Computed values

At the SevenNet-l3i5 (machine-learned potential) level, cubic ordered Mg₀.₇₅Cd₀.₂₅O (#221) shows a Hill shear modulus of 74.87 GPa, an isotropic Young's modulus in the Voigt–Reuss–Hill (VRH) scheme of 193.8 GPa, an alloy formation enthalpy from the Fm3̄m parent compounds MgO and CdO of 124.3 meV atom⁻¹, a Poisson's ratio (Voigt–Reuss–Hill average) of 0.294, a polycrystalline longitudinal sound velocity of 7.385 km/s and a transverse acoustic velocity vT in polycrystalline form of 3.989 km/s.